the reaction Ta((CH3)3CN)(N(CH3)2)(NH3)* → Ta((CH3)3CN)(NH3)* + N(CH3)2* on N-terminated ε-TaN(10-11) | rev-vdW-DF2 | transition-state Ta–N bond length for the bond being broken: 3.37 angstrom | abs(ν_imag) at the TS, rigid slab: 67 cm-1 | Q_ads^TS (Bader, net): -0.41 e | ΔZPE‡ (forward): -0.04 eV